DFT results

Crystal & Symmetry & Functional & Remark & ΔHf [eV per atom] \\
\hline
PbSiSb2 & R3m & optB88-vdW & doubtful: it includes the strain energy of another functional's geometry & 0.26 \\
InScGaAlO6 & R3 & GGA-PBEsol & - & -2.56 \\
RuPtInSb & Cm & r²SCAN & - & -0.26 \\
NbSiC2 & P6_3mc & GGA-PBE & doubtful: it includes the strain energy of another functional's geometry & 0.10 \\
AgInB2C2 & P-3m1 & GGA-PBEsol & - & 0.38 \\
ZrSiC2 & P6_3mc & PET-OMat-S (machine-learned potential) & - & 0.03 \\
Ti4Si3Ge & Cmmm & GGA-PBE & doubtful: it includes the strain energy of another functional's geometry & -0.48 \\
Zr3Fe2Si3 & Cmcm & GGA-PBE & - & -0.80 \\
Ga2TeS & P4/mmm & PET-OMAD-S (machine-learned potential) & - & -0.25 \\
CdHg4Te5 & Imm2 & GGA-PBEsol & - & -0.19 \\
Ge7Si5 & C2 & GGA-PBEsol & - & 0.01 \\
ZnTe5 & Pmna & optB88-vdW & doubtful: it includes the strain energy of another functional's geometry & 0.19 \\
Mg2PtPb & P63/mmc & GGA-PBE & doubtful: it includes the strain energy of another functional's geometry & -0.37 \\
Cu3Au-type MnNi3 & - & SevenNet-l3i5 (machine-learned potential) & - & -0.10 \\
BaScIr6Si4 & P6/mmm & GGA-PBEsol & - & -0.70 \\
HfZrMo2N4 & Pmm2 & WC & doubtful: it includes the strain energy of another functional's geometry & -1.18 \\